| crystal | system | functional | remark | result |
|---|---|---|---|---|
| Si on Hf's site near the interface of monoclinic HfO2(001) on amorphous SiO2 | d = 0.4 Å from interface 2 into the monoclinic HfO2 layer, site with 7 O nearest neighbours | DFT-HSE06 | one site in one model | net spin moment (charge state -1) 1 μB; length of the Si atom's shortest bond, to O (charge state -1) 1.584 Å; intrinsic atomic orbital (IAO) charge of the Si atom (charge state -1) 1.76 e; largest Hirshfeld spin of one atom, on Hf (charge state -1) 0.55 μB |
| As dangling bond (backed by two Ga and one Al) with added SH near the interface of Al2O3 on As-terminated GaAs(001) | 1.0 Å into GaAs from its As-terminated (001) underside, which forms interface 2 with Al2O3 | DFT-HSE06 | one site in one model; the passivant also bonds to other atoms | net spin moment (charge state 0) 0.00 μB |